Simulation summary

compound	symmetry	case	functional	remark	result
PbMn$_2$Cl$_6$ (10$\bar{1}$1)	P$\bar{3}$1m, No. 162	12.4 Å film	HSE12s	-	net magnetic moment 1.11 μB/atom
Mg$_6$ZnHgSe$_6$Te$_2$	Cm, No. 8	-	r2SCAN+D3(BJ)	doubtful: it includes the strain energy of another functional's geometry	energy of mixing from Mg3ZnSe3Te and Mg3HgSe3Te in the Pm structure 0.603 meV/atom
Cd4HgTeSSe3	Pm	-	DFT-HSE06	-	computed band gap 0.95 eV
BaY4In5	P4/mmm	(110) surface, 8.0 Å film	WC	doubtful: it includes the strain energy of another functional's geometry	surface energy 0.95 J/m2
LaYP$_2$	R$\bar{3}$m, No. 166	-	DFT-HSE06	-	density of states within about 0.4 eV of the Fermi level 0.051 states/eV per atom
Zr$_4$NbCN$_4$	R$\bar{3}$m, No. 166	neutral vacancy on the Zr sublattice (next to 6 N), 30-atom cell, from the pure elements	optPBE-vdW	doubtful: it includes the strain energy of another functional's geometry	formation energy 2.79 eV
VPt4Pd2	C2/m	(001) surface, 12.2 Å film	DFT-r2SCAN	-	surface energy 1.99 J/m2
calcium orthostannate (100)	Pbam, No. 55	14.3 Å film	DFT-HSE06	-	mean distance to the nearest neighbour 2.126 Å; distance between the film's outermost nuclei 13.73 Å; shortest distance between two atoms 1.965 Å
Fe$_5$Ni$_6$Cu (010)	Cmmm, No. 65	5.3 Å film	DFT-r2SCAN	-	surface energy 2.54 J/m2
SrCuNiP$_2$	I$\bar{4}$m2, No. 119	-	DFT (LDA)	-	density of states within about 0.2 eV of the Fermi level 0.305 states/eV per atom
LiMgH$_3$	R$\bar{3}$, No. 148	-	LAK	doubtful: it includes the strain energy of another functional's geometry	formation energy -0.35 eV/atom
Ti$_6$Ga$_2$As	P$\bar{6}$2m, No. 189	-	DFT-r2SCAN	-	lattice constant a 7.019 Å; lattice constant c 3.447 Å; density 5.663 g/cm³; mean distance to the nearest neighbour 2.626 Å; shortest distance between two atoms 2.534 Å
CdZn$_2$Se$_3$ (10$\bar{1}$0)	P31m, No. 157	18.4 Å film	HSE12s+SOC	-	computed smallest direct gap 2.330 eV
Fe3B7O13Cl	R3c	-	B1WC	-	computed gap between filled and empty levels 3.110 eV; largest spin moment on one atom 3.666 μB
ZrPtSe$_2$Te$_2$	P3m1, No. 156	neutral vacancy on the Zr sublattice (next to 6 Se), 36-atom cell, from the pure elements	DFT-r2SCAN	doubtful: it includes the strain energy of another functional's geometry	formation energy 6.53 eV
Sc$_2$IrPd$_3$Si$_4$	P$\bar{4}$m2, No. 115	-	DFT-PBEsol	-	density of states within about 0.4 eV of the Fermi level 0.421 states/eV per atom
Mg$_3$Cd$_2$Zn$_3$S$_8$	Pm, No. 6	neutral Mg-on-Cd antisite (site 2 of 2), 32-atom cell, from the pure elements	MACE-MPA-0 (machine-learned potential)	-	formation energy -1.62 eV
AlB$_3$N$_2$P$_2$	Cm, No. 8	-	HSE06+D3	-	volume 12.5 Å³/atom
CsCl-type CoSi	Pm-3m	Ti substituting for Co, 25% Ti	HSEsol	-	density of states within about 0.4 eV of the Fermi level 0.399 states/eV per atom; spin polarisation near the Fermi level -33.69 %; net spin moment of the cell 2.23 μB; largest spin moment on one atom 0.991 μB
Ca$_2$MnTaO$_6$	P2$_1$/m, No. 11	-	EV93	-	density of states within about 0.4 eV of the Fermi level 0.085 states/eV per atom; spin polarisation near the Fermi level 99.99 %; largest spin moment on one atom 3.671 μB
Zr$_3$NbTe$_8$	R$\bar{3}$m, No. 166	-	HSE06+D3(BJ)	doubtful: it includes the strain energy of another functional's geometry	formation energy -0.84 eV/atom
PtAlO$_4$	Pmmm, No. 47	-	TPSS	-	volume 10.2 Å³/atom
Y$_3$Cu$_4$Si$_2$	C2/m, No. 12	-	DFT-r2SCAN	-	volume 18.5 Å³/atom
Ca$_2$MnPd$_7$P$_3$	I$\bar{4}$m2, No. 119	neutral interstitial P, 26-atom cell	PBEsol+DMFT	-	largest lasting moment of a d shell in the paramagnet 4.161 μB; largest instantaneous moment of a d shell 4.227 μB